{"compound": "MnTe2", "space_group": "#58", "method": "HSE", "computed band gap Eg [eV]": 0.00}